First-principles data

Task: estimate the PET-OMAD-S (machine-learned potential) result for Ru₃Pt in Pm3̄m, cubic.
Answer: bulk modulus K 309 GPa

Q: What does DFT-PBEsol give for ScIn5N6 in P3m1?
A: The bulk modulus K is 138 GPa.

Task: estimate the DFT (LDA) result for CdNbPt2 in P4/mmm.
Answer: bulk modulus K 213 GPa

Q: What does DFT-PBEsol give for PbSWO6 in P3?
A: The bulk modulus K is 44 GPa.

Q: What does DFT-r2SCAN give for Hf₂NbRh₆Zn₃ in Immm, orthorhombic?
A: The bulk modulus K is 208 GPa.

Q: What does MACE-MPA-0 (machine-learned potential) give for NbMoCu₆ in P4/mmm, tetragonal?
A: The bulk modulus K is 181 GPa.

Q: What does DFT-PBEsol give for MoSi in P4/nmm?
A: The bulk modulus K is 235 GPa.

Task: estimate the DFT-PBEsol result for Hf₃NbCN₂ in I4mm, tetragonal.
Answer: bulk modulus K 237 GPa

Task: estimate the GFN1-xTB (tight binding) result for Ga3Al2As4Sb in R3m.
Answer: bulk modulus K 59 GPa

Task: estimate the PET-OMat-S (machine-learned potential) result for V₅FeRu₂ in Cmmm, orthorhombic.
Answer: bulk modulus K 215 GPa

Task: estimate the DFT-PBEsol result for HfSi₇ in Fm3̄m, cubic.
Answer: bulk modulus K 113 GPa

Q: What does DFT-HSE06 give for Rb₂MgO₂ in Ibam, orthorhombic?
A: The bulk modulus K is 39 GPa.

Q: What does DFT-HSE06 give for SrCaF2 in R-3m?
A: The bulk modulus K is 43 GPa.

Q: What does MACE-MPA-0 (machine-learned potential) give for BiSbGeO₅ in Cm, monoclinic?
A: The bulk modulus K is 46 GPa.

Task: estimate the DFT-r2SCAN result for Ru3PdAl4 in Im-3m.
Answer: bulk modulus K 213 GPa

Task: estimate the rVV10 result for Hf2Pt2Se7Te in P3m1.
Answer: bulk modulus K 40 GPa

Task: estimate the SevenNet-l3i5 (machine-learned potential) result for CsRbLi2Te2 in P4mm.
Answer: bulk modulus K 14 GPa

Q: What does PET-OMat-S (machine-learned potential) give for InGa₂Se₂ in R3m, rhombohedral?
A: The bulk modulus K is 40 GPa.

Task: estimate the DFT-HSE06 result for MoAlB4 in P6/mmm.
Answer: bulk modulus K 248 GPa

Task: estimate the GFN1-xTB (tight binding) result for SnSi5 in I-4m2.
Answer: bulk modulus K 81 GPa

Q: What does PET-OMAD-S (machine-learned potential) give for HfZrC₂ in P4/mmm, tetragonal?
A: The bulk modulus K is 224 GPa.

Q: What does DFT-PBEsol give for Hg3PbSe4 in P-43m?
A: The bulk modulus K is 46 GPa.

Q: What does PET-MAD-S 1.6 (machine-learned potential) give for Sn2GeSeS2 in Cm (remark: doubtful: it relaxed to a cell whose proportions differ from the given one's by over 8%)?
A: The bulk modulus K is 28 GPa.

Task: estimate the DFT-PBEsol result for LaScO3 in P21/m.
Answer: bulk modulus K 102 GPa

Task: estimate the PET-OMat-S+D3(BJ) (machine-learned potential) result for CdZn3S3Se in R3m.
Answer: bulk modulus K 68 GPa

Task: estimate the DFT-PBEsol result for Ag₂SnSTe₂ in Cmc2₁, orthorhombic.
Answer: bulk modulus K 48 GPa

Task: estimate the MACE-MPA-0 (machine-learned potential) result for InAl₃N₂As₂ in Cm, monoclinic (remark: doubtful: it relaxed to a cell whose proportions differ from the given one's by over 8%).
Answer: bulk modulus K 101 GPa

Task: estimate the PET-OMAD-S (machine-learned potential) result for Ag₂HgGeS₂Se₂ in Fmm2, orthorhombic.
Answer: bulk modulus K 57 GPa

Q: What does PET-OMAD-S (machine-learned potential) give for CsKGa₂S₄ in I422, tetragonal?
A: The bulk modulus K is 28 GPa.

Task: estimate the DFT-PBEsol result for cesium alanate in F4̄3m, cubic.
Answer: bulk modulus K 9 GPa

Task: estimate the DFT-PBEsol result for MoPt2Au2 in P-3m1.
Answer: bulk modulus K 221 GPa

Q: What does SevenNet-0 (machine-learned potential) give for ScZn₂ in P6̄2m, hexagonal (remark: doubtful: it relaxed to a cell whose proportions differ from the given one's by over 8%)?
A: The bulk modulus K is 79 GPa.